Simulation summary

crystal	symmetry	functional	result
RaSi7P10	P1	DFT-r2SCAN	Bader partial charge averaged over Ra sites 1.51 e; Bader partial charge averaged over Si sites 2.06 e; Bader partial charge averaged over P sites -1.59 e
DyPmTl2S4	P2/m	r²SCAN+rVV10	electron effective mass me* along the a direction 0.61 m₀; electron effective mass along the b axis 0.96 m₀; conduction-band effective mass normal to the (001) plane 4.0 m₀
Ho3ONSe2	C2/m	DFT-r2SCAN	E_f -2.6 eV atom⁻¹
HfCo2Si2	I4/mmm	DFT-r2SCAN	(ρλ)_max (worst transport axis) 17.2 ×10⁻¹⁶ Ω m²
Ti2Pd9Te	P4/mmm	DFT-r2SCAN	E_f -0.5 eV atom⁻¹
CrCaRbCl6	P-31c	r²SCAN+U+rVV10	Bader partial charge averaged over Rb sites 0.89 e; Bader partial charge averaged over Ca sites 1.60 e; Bader partial charge averaged over Cr sites 1.68 e; Bader partial charge averaged over Cl sites -0.69 e
C14H8AuFeN7	C2/m	r²SCAN+rVV10	ρ_calc 2.51 g/cc
ordered Hf0.5Zr1.5Au	P4mm	DFT-r2SCAN	stiffness coefficient c11 198 GPa; stiffness coefficient c12 80.8 GPa; stiffness coefficient c13 111 GPa; stiffness coefficient c33 167 GPa; stiffness coefficient c44 70.5 GPa; stiffness coefficient c66 42.7 GPa
Eu2AtBr3	P6_3mc	r²SCAN+rVV10	average atomic basin volume of europium from Bader analysis 21.9 Å3; average atomic basin volume of astatine from Bader analysis 55.3 Å3; average atomic basin volume of bromine from Bader analysis 41.7 Å3
calcium gallium sulfide	Fddd	DFT-r2SCAN	c-axis hole effective mass 0.51 m₀; hole effective mass along b 1.7 m₀; hole effective mass along the a axis 1.8 m₀
Sc4PtZnGa2	R-3m	DFT-r2SCAN	absorptive part of the interband relative permittivity at 0.5 eV 49; absorptive part of the interband relative permittivity at 0.75 eV 28; absorptive part of the interband relative permittivity at 1 eV 24; absorptive part of the interband relative permittivity at 1.25 eV 22; absorptive part of the interband relative permittivity at 1.5 eV 19; absorptive part of the interband relative permittivity at 2 eV 17
Bi3B6O14	P1	DFT-r2SCAN	volume magnetization μ0M 0.048 T
RaMn2P2	I4/mmm	r²SCAN shifted to the HSE06 gap	calculated excess of the optical onset over the energy gap 0.19 eV; direct optical absorption onset E_onset at 10 μm⁻¹ 1.99 eV; direct absorption coefficient at 589 nm 17 per μm; ideal solar conversion efficiency of a 0.5 micron thick PV cell without phonon-assisted absorption 27.1 %
AuCu2Rh	P4/mmm	DFT-r2SCAN	E_f 0.0 eV atom⁻¹
Zn2Ni2Ca3P4	P-3m1	DFT-r2SCAN	colour parameter L* 60; CIELAB red-green coordinate a* -3; b* (CIELAB color) -2; chroma C* 3
AlZnCuV	P4mm	DFT-r2SCAN	absorptive part of the interband relative permittivity at 0.5 eV 26; absorptive part of the interband relative permittivity at 0.75 eV 22; absorptive part of the interband relative permittivity at 1 eV 32; absorptive part of the interband relative permittivity at 1.25 eV 37; absorptive part of the interband relative permittivity at 1.5 eV 38; absorptive part of the interband relative permittivity at 2 eV 27